Y3Pd2In4 (P-6)
functional: DFT-r2SCAN
E_f: -0.82 eV/atom